DFT results

Q: What does r²SCAN+rVV10 give for a (010) slab of Gd3NTe3 in P21/c?
A: The specific surface energy is 0.77 J/m^2.

Q: What does r2SCAN give for a (2-1-11) slab of ReAu5Bi3Sb3As6 in P-3?
A: The specific surface energy is 0.44 J/m^2.

Q: What does r2SCAN give for a (001) slab of TlCaPb2SnV3O12 in P-1?
A: The specific surface energy is 0.23 J/m^2.

Task: estimate the r2SCAN result for a (112) slab of ZrFeCo in Imma.
Answer: specific surface energy 2.40 J/m^2

Task: estimate the r2SCAN result for a (111) slab of Ca2CrO4 in Pbam.
Answer: specific surface energy 0.63 J/m^2

Task: estimate the r2SCAN result for a (001) slab of Ba3CaCu5Ag in P21/m.
Answer: specific surface energy 0.36 J/m^2

Task: estimate the PBEsol result for the (001) surface of Na2PtCuAl4Ge2 in I4/mmm.
Answer: specific surface energy 0.23 J/m^2

Q: What does r²SCAN+rVV10 give for the (40-3) surface of Y2I2Cl in C2/m (remark: perhaps lowered by a distortion)?
A: The specific surface energy is 0.18 J/m^2.